DFT results

With PBE, we obtain for a 2D sheet of Sb2Se2Te (+3% biaxial strain in its plane) a calculated band gap of 0.42 eV.

In experiments on Si0.5Ge0.5 (alloy, amorphous), the optical gap is 1.43 eV (film, hydrogenated a-Si,Ge:H, about 50 at.% Ge, magnetron sputtered, Tauc plot). With GW (G0W0@PBE), we obtain for zinc-blende SiGe (space group F-43m) a calculated band gap of 1.01 eV.

With r²SCAN, we obtain for double perovskite Sr2VMoO6 (remark: not the ground state; doubtful) a calculated band gap of 0.00 eV.

Calculations on Mg3Cd3Zn2O8 (space group Pmm2) (+1.5% biaxial strain in the (001) plane) with r²SCAN yield a calculated band gap of 1.47 eV.

With LDA+U, we obtain for HT-LiCoO2 a calculated band gap of 2.49 eV.

Calculations on Ga3NP2 (space group P3m1) with PBEsol+D3(BJ) yield a calculated band gap of 0.00 eV.

In experiments on ZnSe (P63mc), the band gap is 2.8 eV (wurtzite, 300 K, direct). With HSE06@PBE, we obtain for hexagonal ZnSe a calculated band gap of 2.34 eV.

Calculations on a 2D sheet of MoTe2 with RPBE yield a calculated band gap of 1.02 eV.

Calculations on a 2D sheet of ordered NbS1.5Se0.5 (on the lattice of Mo2S3Se) with PBEsol yield a calculated band gap of 0.00 eV.

Calculations on GeSi3O8 (space group Immm) (+0.75% biaxial strain in the (001) plane) with HSE06@PBE yield a calculated band gap of 5.70 eV.

With PBEsol, we obtain for a 2D sheet of Bi3SbTe6 a calculated band gap of 0.82 eV.

With r²SCAN, we obtain for Co3Ni3Sn4TeS3 (space group Cm) (-0.8% uniaxial strain along [010]) a calculated band gap of 0.00 eV.

With GFN1-xTB (tight binding), we obtain for Si8C3Ge5 (space group Pm) (at 4 GPa) a calculated band gap of 0.00 eV.

With PBE, we obtain for Sr3Fe2O5Br2 (space group I4/mmm) a calculated band gap of 0.00 eV.

With GW (G0W0@PBE), we obtain for InGa3Se3S (space group P3m1) a calculated band gap of 1.51 eV.

Experiment gives CaTiO3 (Pnma) a band gap of 3.4 eV. Calculations on cubic CaTiO3 (space group Pm-3m) with SCAN yield a calculated band gap of 2.31 eV.